Calculated properties

Q: What does PET-OMat-S (machine-learned potential) give for rhombohedral Ga5P4Sb (R3m, #160)?
A: The volume is 22.5 Å³ per atom.

Q: What does DFT (PBEsol) give for orthorhombic ScIn2GaN4 (Pmm2, #25)?
A: The volume is 11.5 Å³ per atom.